With PBE, we obtain for ClHgN in P2₁/c, #14 (pressurized to 4 GPa) a harmonic mean of the directional hole effective masses of 0.531 m₀.

With PBEsol, we obtain for MgO₆Sn₂Zn in R3, #146 a harmonic mean of the directional hole effective masses of 2.028 m₀, a Hill shear modulus of 63.51 GPa, a Hill-averaged Young's modulus of 167.7 GPa, a single-crystal elastic constant C11 of 289.2 GPa and a single-crystal elastic constant C12 of 135.8 GPa.

With PW91, we obtain for rhombohedral AlBiO₃ in R3c, #161 (uniaxial [0001] strain of +1.2%) a harmonic mean of the directional hole effective masses of 1.827 m₀.

With PBE, we obtain for Al₂GaN₄Sc in Cm, #8 (remark: doubtful) a harmonic mean of the directional hole effective masses of 2.223 m₀.

Calculations on Ge₂O₈SiSn in Pm, #6 ((001) biaxial strain, ε = +0.5%) with PBEsol yield a harmonic mean of the directional hole effective masses of 1.336 m₀, an energy relative to the unstrained structure of 0.491 meV/atom and an avg. in-plane stress (+ = tension) of 1.801 GPa.

With r²SCAN, we obtain for Ba5P4 in Pnma a harmonic mean of the directional hole effective masses of 0.763 m₀.

Calculations on vacancy-ordered double perovskite Cs2SnCl6 in Fm-3m with r²SCAN (remark: doubtful) yield a harmonic mean of the directional hole effective masses of 1.928 m₀.

With mBJ, we obtain for BaO₉Sr₂Ti₃ in P-3m1, #164 ((0001) biaxial strain, ε = +0.5%) a harmonic mean of the directional hole effective masses of 1.361 m₀.

Calculations on Li₃AsO₄ (lithium arsenate) in Pmn2₁, #31 (uniaxial [001] strain of +2.4%) with PBEsol yield a harmonic mean of the directional hole effective masses of 2.907 m₀, an energy relative to the unstrained structure of 1.884 meV/atom and a tension-positive uniaxial stress of 2.486 GPa.

Calculations on BiLi₂NbO₆ in R-3, #148 ((0001) biaxial strain, ε = +2.25%) with PBEsol (remark: doubtful) yield a harmonic mean of the directional hole effective masses of 2.244 m₀.

Calculations on GaInO₆Sc₂ in Cm, #8 (uniaxial [010] strain of -0.75%) with PBE (remark: doubtful) yield a harmonic mean of the directional hole effective masses of 2.569 m₀.

Calculations on Ga2AlAs3 in P-4m2 with PBE+D3(BJ) yield a harmonic mean of the directional hole effective masses of 0.128 m₀.

Calculations on Li6PAs in P-6m2 (+3% biaxial strain in the (10-10) plane) with PBEsol yield a harmonic mean of the directional hole effective masses of 0.453 m₀.

With GFN1-xTB (tight binding), we obtain for C₈GeSi₇ in P3m1, #156 (uniaxial [0001] strain of +0.75%) a harmonic mean of the directional hole effective masses of 0.989 m₀, an energy relative to the unstrained structure of 0.810 meV/atom and a tension-positive uniaxial stress of 3.043 GPa.

Calculations on GeMgO₂ in P4mm, #99 with LDA (remark: doubtful) yield a harmonic mean of the directional hole effective masses of 1.606 m₀.

Calculations on Ba₂O₉SrTi₃ in Cmmm, #65 with AM05+U (remark: doubtful) yield a harmonic mean of the directional hole effective masses of 1.095 m₀.

With PBE, we obtain for AlAs₃Ba₃ in Cmce, #64 (strained +2.25% in shear between [010] and [001]) a harmonic mean of the directional hole effective masses of 0.842 m₀, an energy relative to the unstrained structure of 1.004 meV/atom and a σ_shear of 0.420 GPa.

With LDA, we obtain for Ge3Si3N8 in Pm (-1.5% uniaxial strain along [010]) (remark: doubtful) a harmonic mean of the directional hole effective masses of 8.486 m₀.

Calculations on Ca₂S₃SeZn₂ in P3m1, #156 with LDA yield a harmonic mean of the directional hole effective masses of 0.435 m₀.

Calculations on ScAlO₃ (scandium aluminate) in C2/m, #12 (under biaxial strain of +4.5% in the (001) plane, other dimensions fixed) with LDA yield a harmonic mean of the directional hole effective masses of 2.345 m₀.

With r²SCAN, we obtain for cubic calcium titanate in Pm-3m, #221 (remark: doubtful) a harmonic mean of the directional hole effective masses of 1.151 m₀.

Calculations on GaIn₃S₂Se₂ in P3m1, #156 with LDA (remark: doubtful: the gap is so narrow that the bands may be inverted) yield a harmonic mean of the directional hole effective masses of 0.113 m₀.

With r²SCAN, we obtain for Sc5GaN6 in P-6m2 a harmonic mean of the directional hole effective masses of 0.338 m₀, a Hill shear modulus of 73.96 GPa, a Hill-averaged Young's modulus of 194.2 GPa, a ν (Hill average) of 0.313 and a polycrystalline longitudinal sound velocity of 8.208 km s⁻¹.

With PBE, we obtain for HfMgO₆Sc₂ in R-3, #148 (pressurized to 3 GPa) a harmonic mean of the directional hole effective masses of 2.916 m₀.

With LDA, we obtain for O₂SnSr in P4mm, #99 (remark: doubtful: it relaxed to a cell whose proportions differ from the given one's by over 8%) a harmonic mean of the directional hole effective masses of 0.598 m₀, a single-crystal elastic constant C11 of 115.7 GPa, a single-crystal elastic constant C12 of 128.2 GPa, a single-crystal elastic constant C13 of 56.59 GPa, a single-crystal elastic constant C33 of 50.85 GPa and a single-crystal elastic constant C44 of 37.14 GPa.

Calculations on Na₂NbO₆Ta in R3, #146 with LDA (remark: doubtful) yield a harmonic mean of the directional hole effective masses of 5.085 m₀.

With mBJ, we obtain for AlGaP₂ in Cm, #8 (uniaxial [010] strain of +2.4%) a harmonic mean of the directional hole effective masses of 0.434 m₀.

Calculations on an atomically thin sheet of SSe₃W₂ with r²SCAN yield a harmonic mean of the directional hole effective masses of 0.427 m₀.

With PBE, we obtain for BiHf₂LiO₆ in I-42m, #121 (remark: doubtful) a harmonic mean of the directional hole effective masses of 1.666 m₀.

With PBEsol, we obtain for Sc2AlGaO6 in Cm (on the lattice of In2AlGaO6) (remark: doubtful) a harmonic mean of the directional hole effective masses of 2.528 m₀.

With PBEsol, we obtain for rhombohedral barium titanate (uniaxial [0001] strain of -1.5%) a harmonic mean of the directional hole effective masses of 1.204 m₀, an energy relative to the unstrained structure of 2.586 meV/atom and a tension-positive uniaxial stress of -3.921 GPa.

With optB88-vdW, we obtain for CdS₃SeZn₃ in P3m1, #156 a harmonic mean of the directional hole effective masses of 0.324 m₀.